Compound, Case, Functional, Remark, Vertical position with respect to the top non-H surface atom prior to adsorption [Å]
clean β-Si3N4(0001) surface, "F atom (bonded to C; F-C 1.39 Å; one of 3 alike) of intact adsorbed hexafluorobutadiene, coverage 0.67 × 10¹⁴ cm⁻²", r²SCAN+rVV10, "the surface is metastable, as it has a lower form; at best metastable, as a reacted form is lower", 2.1
clean β-Ga2O3(010) surface, "F atom (bonded to C; F-C 1.32 Å; one of 3 alike) of intact adsorbed hexafluoroacetylacetone (enol), coverage 0.73 × 10¹⁴ cm⁻²", r²SCAN+rVV10, "the surface is metastable, as it has a lower form; at best metastable, as a reacted form is lower; a bond of the surface opens", 3.2
bare AlN(10-10) surface, "O atom (bonded to C, and to Al of the surface; O-C 1.30 Å, O-surface Al 1.90 Å) of intact adsorbed CoCp(CO)2, coverage 1.08 × 10¹⁴ cm⁻²", r²SCAN+rVV10, -, 1.7